Computed values

Compound & Space group & System & Method & Lattice parameter along the a axis [angstrom] & Cell parameter along the b axis [angstrom] & Unit-cell edge length c [angstrom] & Density ρ [g/cm^3] & Mean NN distance [angstrom] & Smallest first-neighbour distance of selenium [angstrom] & experiment \\
\hline
Se & C2/m & at 0.5 GPa & r2SCAN meta-GGA & 6.904 & 3.804 & 5.193 & 5.774 & 2.639 & 2.614 & Se (phase not stated) at ambient pressure: density 4.79 g/cm³ (given as specific gravity) \\